With r2SCAN meta-GGA, we obtain for an In atom (neighbours O at 2.15, 2.16, 2.19 and 2.44 Å; nearest metal Zn at 3.03 Å; 1.8 Å from the defect) with the most spin in its sphere at an O vacancy with one H 3.0 Å away (charge 0; as H on metal; the missing O was bonded to 2 In and 2 Zn; the metals nearest to the vacant site are In at 1.8 Å, Zn at 2.1 Å, Zn at 2.1 Å, Zn at 2.5 Å and Zn at 3.4 Å) in amorphous InGaZnO_x (In/Ga/Zn molar ratio 2/1/3) (remark: not checked against measurements; a learned potential made the glass; the structure isn't a minimum in HSE06; this method's Ga and In couplings were 30 to 70% too small in two measured radicals; the isotropic part lacks core polarization; this form is never the stable one in HSE06) an isotropic part of the ¹¹⁵In hyperfine tensor of 3031 MHz, a smallest-magnitude eigenvalue of the In-115 hyperfine matrix of 2959 MHz, a ¹¹⁵In A-tensor principal value (middle by absolute value) of 2963 MHz and a ¹¹⁵In hyperfine coupling tensor principal component (largest in magnitude) of 3170 MHz.
With ωB97X-D3(BJ), we obtain for the transition state of the gas-phase reaction Ru(cyclo[CHCHCHCHN])(EtCp) + Si(NH2)4 → Ru(cyclo[CHCHCHCHN])(NH2) + Si(NH2)3(cyclo[C(CH2CH3)CHCHCHCH]) (singlet path, step 1 of 2; second reactant: a molecular model of an amino group; surface modeled: silicon nitride) an imaginary frequency ν‡ (absolute value) of 90 cm^-1 and a net charge of the first reactant fragment from Hirshfeld population analysis of 0.15 e.
With PBEsol ΔSCF on r2SCAN+rVV10 geometries, we obtain for a surface Ta atom (bonded to 5 N, and to Cl of the adsorbate; 0.6 Å below the adsorbate-free surface's top heavy atom) beside intact adsorbed AlMe2Cl on distorted cubic TaN(100) without adsorbates (coverage 0.65 per nm²) (remark: its lab check passed, but had no case like this; the thin slab distorts; the surface is metastable, as it has a lower form; the slab is probably too thin, so it may be 0.4 eV off; its calibration, in a metal, may not carry over) a binding energy of the Ta 4f7/2 photoemission line (zero at the Fermi level, calibrated using one measured line) of 23.75 eV.
With PBE0-D3(BJ)/SMD//B3LYP-D4, we obtain for the aqueous cleavage of the Si-C bond of SiF₃-CH₂NH₂ (a cluster model of a low-k film, as made or after a plasma) by water (3 further explicit waters, in pure water, associative path) (remark: this method missed its lab check) a maximum Gibbs energy rise from the reactants or any minimum to a later transition state at 25 °C of 135.2 kJ mol⁻¹ and a log10(k_Eyring/s⁻¹) per bond at 25 °C in pure water of -10.9.